Computed values

HSE06 run on Mg4Zn3HgAs4 (space group P1) finished: mean atomic volume = 21 A^3/atom